Computed values

Calculations on a surface Ti atom (bonded to 3 O, and to O and C of the adsorbate; 0.7 Å above the adsorbate-free surface's top heavy atom) beside intact adsorbed hexafluoroacetylacetone (enol) on TiN(111), with a full layer of O in the places of the next N, and H on one O in three (coverage 1.08 per nm²) with PBEsol ΔSCF on r²SCAN+rVV10 geometries (remark: its lab check passed, but had no case like this; an idealized termination; its calibration, in a metal, may not carry over; a bond of the surface opens) yield a binding energy of the Ti 2p3/2 photoemission line (zero at the Fermi level, calibrated using one measured line) of 455.42 eV.